Simulation summary

Ag₂WS₄ (silver tungsten sulfide) [I4̄2m]; rVV10 (remark: without LO-TO splitting); top zone-centre optical mode 426 cm⁻¹
BaSF6 [C2]; HSE06 hybrid DFT; calculated VBM–CBM gap 6.09 eV
Mo₃Nb₂Hf [Amm2]; DFT (PBEsol); atomic volume 16.8 A^3/atom
Nb₃C [Cmcm]; PET-OMat-S (machine-learned potential) (remark: without LO-TO splitting); top zone-centre optical mode 442 cm⁻¹
MgNi2Al [P4/mmm], +1.5% uniaxial strain along [110]; HSE12s; calculated VBM–CBM gap 0.00 eV
Sn₂NiRhCa [I4̄m2]; DFT (PBEsol); elastic stiffness c33 129.7 GPa; elastic stiffness c44 23.33 GPa; Poisson's ratio (Hill) 0.403; isotropic aggregate VP 3.799 km s⁻¹; speed of sound (shear waves, polycrystal) 1.533 km s⁻¹; Debye temperature ΘD from the average sound velocity 188.8 K
MgSnSbBi [R3m]; r2SCAN meta-GGA; calculated VBM–CBM gap 0.00 eV
Ba2MgH6 [Fm-3m]; PBEsol+D3(BJ) (remark: without LO-TO splitting); top zone-centre optical mode 1221 cm⁻¹
ZrSe2I2 [C2/m]; HSE06+D3(BJ); calculated direct band gap 1.808 eV; hole effective mass (harmonic mean over directions) 0.988 m_e; VRH shear modulus G 14.44 GPa; VRH-averaged elastic modulus E 35.94 GPa; Poisson's ratio (Hill) 0.245
AlInS₂ [C2/c]; DFT (PBEsol); ρ_calc 3.680 g/cm^3; average nearest-neighbor distance 2.432 Å; unit-cell edge length a 9.813 Å; unit-cell edge length b 8.042 Å; unit cell dimension c 5.883 Å; cell angle beta (conventional cell) 126.8 deg
Cu₄AgLi₅ [Cmmm], uniaxial [100] strain of -1.5%; r2SCAN meta-GGA; maximum distance from Cu to its first-shell neighbors 2.649 Å; mean transverse normal strain 0.407 %
RhRuHf₂ [Fm3̄m], same cell size and shape as Ti₂RuRh; LDA (VWN); calculated VBM–CBM gap 0.00 eV
Ir₂CoScB₂ [Cccm], under biaxial strain of +2% in the (010) plane; r2SCAN+SOC; atomic volume 12.3 A^3/atom
ZnLa₇ [Fm3̄m]; SevenNet-0 (machine-learned potential); isotropic aggregate VP 2.260 km s⁻¹; speed of sound (shear waves, polycrystal) 0.771 km s⁻¹; Debye temperature ΘD from the average sound velocity 80.47 K
Ga₂In₂NSb₃ [Pmm2]; r2SCAN+SOC; ΔEf 0.00 eV atom⁻¹
Sn₂Si₃Ge₅ [R3m], shear strain of +1.5% between the [0001] and [11̄00] directions; r2SCANh; calculated direct band gap 0.497 eV; E(ε) − E(0) 0.782 meV per atom; σ_shear 0.692 GPa